Computed values

wurtzite ZnO (P63mc), In on Zn's site next to N on O's site, charge +1, spin 1/2, about C1 symmetry, nucleus: Zn with 3 O at 1.93 to 1.96 Å and 1 N at 2.12 Å, 2.12 Å from the atom with the most spin by r2SCAN on HSE06 geometries (remark: the isotropic part lacks core polarization) -> ⁶⁷Zn Fermi contact parameter a -34.2 MHz, b(⁶⁷Zn) (hyperfine convention A∥ = a + 2b) 9.73 MHz